Calculated properties

r2SCAN+D3(BJ) predicts that a neutral At monovacancy (next to 3 K and 3 Rb) in Rb2KAt3 (space group P-3m1) (calculated in a cell of 24 atoms) (remark: doubtful: the moment doesn't fit the electron count, so bands are partly filled on this k-mesh) has a theoretical largest gap near E_F of 2.940 eV and a theoretical E_gap (HOMO-LUMO) of 0.000 eV.

r2SCAN+D3(BJ) predicts that a neutral Sn monovacancy in Y4CSn2 (space group I4/mmm) (calculated in a cell of 35 atoms) has a theoretical E_gap (HOMO-LUMO) of 0.000 eV.

optB88-vdW predicts that a Co-on-Al substitution in tetragonal Pt3Al (space group P4/mbm) (substituted fraction x = 1/8) has an electronic density of states near the Fermi level (within about 0.4 eV) of 0.694 states/eV per atom, a spin polarisation near the Fermi level of -15.47 % and a largest local magnetic moment (spin contribution) of 2.120 μ_B.

HISS predicts that a Nb-on-Al substitution in τ-manganese aluminum (space group P4/mmm) (12.5% Nb-doped) has an electronic density of states near the Fermi level (within about 0.4 eV) of 0.281 states/eV per atom, a spin polarisation near the Fermi level of -12.74 %, a total spin magnetic moment of the cell of 29.05 μ_B and a largest local magnetic moment (spin contribution) of 4.137 μ_B.

r2SCAN meta-GGA predicts that the (10-10) surface of Y2Zn6Ge3 (space group P-62m) (12.9 Å film) has an electronic density of states near the Fermi level (within about 0.2 eV) of 0.369 states/eV per atom.

r2SCAN meta-GGA predicts that CdSn5Te5S (space group Cm) has a density of 6.056 g/cc, a mean nearest-neighbour distance of 2.889 angstrom, a cell parameter a of 7.660 angstrom, a b-axis lattice constant of 13.11 angstrom, a c of 8.014 angstrom and a lattice angle β of the conventional cell of 110.4 deg.

r2SCAN meta-GGA gives a neutral As vacancy (site 2 of 3) in InAl7P5As3 (space group Cm) (32-atom cell) a mean outward NN displacement Δr around the defect of -0.154 angstrom and a largest host-atom relaxation distance of 0.801 angstrom.

r2SCAN+SOC gives a Ti-on-Zr substitution (site 1 of 2) in Hf3Zr4TaN8 (hafnium zirconium tantalum nitride) (space group R-3m) (substituted fraction x = 1/8) a ΔE_sub of 0.34 eV.